Computed values

We ran DD-PBE0 on HSE06 geometries on Fe on Sn's site in rutile SnO2 in P42/mnm (charge 0, spin 2, about D2h symmetry, nucleus: Sn with 6 O at 2.05 to 2.12 Å, 3.7 Å from the atom with the most spin, mean of 4 alike) (remark: the isotropic part lacks core polarization) and found that its Fermi contact term of the ¹¹⁹Sn hyperfine interaction is -26.0 MHz and its anisotropic part (A∥ − a)/2 of the ¹¹⁹Sn hyperfine interaction is -0.86 MHz.
We ran DD-PBE0 on HSE06 geometries on a defect pair of nitrogen on the oxygen site and tin on the silicon site in α-quartz silica in P3221 (charge 0, spin 1/2, about C1 symmetry, nucleus: Sn with 3 O at 1.91 to 1.92 Å and 1 N at 1.99 Å, part of the defect, 1.99 Å from the atom with the most spin) (remark: the isotropic part lacks core polarization) and found that its Fermi contact term of the ¹¹⁹Sn hyperfine interaction is 538 MHz and its anisotropic part (A∥ − a)/2 of the ¹¹⁹Sn hyperfine interaction is -14.7 MHz.